DFT results

Compound & Space group & System & Method & Remark & Result \\
\hline
orthorhombic Cs$_{2}$PbSb$_{2}$ & Ibam & - & GGA-PBEsol & - & computed lowest direct band-gap energy E$_{dir}$ 0.433 eV \\
tetragonal TiTaCu & P4/nmm & - & EAM (force field) & - & c$_{44}$ 70.43 GPa; Poisson's ratio (Hill) 0.333; v$_{L}$ (polycrystal) 3.994 km/s; transverse sound velocity v$_{t}$ of the polycrystalline aggregate 1.997 km/s; θ$_{D}$^el 263.8 K \\
rhombohedral Cs$_{3}$K$_{2}$AuSb$_{2}$ & R$\bar{3}$m & +2.4% biaxial strain parallel to (0001) & r²SCAN & - & static relative permittivity 13.0 \\
orthorhombic Cd$_{2}$Zn$_{3}$S$_{3}$Se$_{2}$ & Imm2 & +1% biaxial strain parallel to (010) & GGA-PBEsol & - & cell volume per atom 22.8 A^3/atom \\
trigonal CGe$_{2}$Si$_{5}$ & P3m1 & - & r²SCAN & - & E$_{f}$ 0.31 eV atom⁻¹ \\
hexagonal SrCdOTe & P6$_{3}$mc & - & HISS & without LO-TO splitting & highest-frequency Γ mode without LO–TO splitting 539 cm-1 \\
Pb3SSe2 & C2/m & - & SOGGA & doubtful: the gap is so narrow that the bands may be crossed or inverted & computed band gap 0.07 eV \\
Cs2P2SO5 & Imm2 & - & r²SCAN & - & largest normal-mode wavenumber at the simulation cell's Brillouin-zone center 1255 cm-1 \\
monoclinic Cd$_{3}$PBrI$_{2}$ & Pm & uniaxial strain ε = -0.75% along [010] & r²SCAN & without LO-TO splitting & highest-frequency Γ mode without LO–TO splitting 345 cm-1 \\
monoclinic Fr$_{2}$Tl$_{2}$I$_{3}$Br & Pm & uniaxial strain ε = -1% along [001] & HSE & - & distance from thallium to the furthest atom in its first coordination sphere 3.676 angstrom \\
tetragonal NbPt$_{2}$Al & P4/mmm & - & GGA-PBEsol & - & cell volume per atom 15.0 A^3/atom \\
rhombohedral ScAs$_{3}$Se$_{6}$ & R3m & - & r²SCAN+D3(BJ) & without LO-TO splitting & highest-frequency Γ mode without LO–TO splitting 302 cm-1 \\
tetragonal Cu$_{2}$CoSiSe$_{4}$ & I$\bar{4}$2m & - & r²SCAN & - & highest spin moment of any atom 2.175 μB \\
Ca2Au & Cmce & - & TPSS & - & density of electronic states g(E) within roughly 0.2 eV on either side of the Fermi level 0.784 states/eV per atom \\
cubic Ag$_{7}$Sn & Fm$\bar{3}$m & +1.5% equibiaxial strain in (111), other strain components zero & GGA-PBEsol & - & density of electronic states g(E) within roughly 0.2 eV on either side of the Fermi level 0.258 states/eV per atom; total energy per atom referenced to zero strain 5.895 meV atom⁻¹; mean biaxial stress (tension positive) 3.454 GPa \\
rhombohedral ScZn$_{3}$InO$_{6}$ & R3m & under 2 GPa & r²SCAN & - & minimum optical phonon frequency ω$_{min}$ at the Γ point (imaginary modes negative) 55.93 cm-1; average ε$_{∞}$ 4.164; orientationally averaged refractive index in the long-wavelength limit 2.041 \\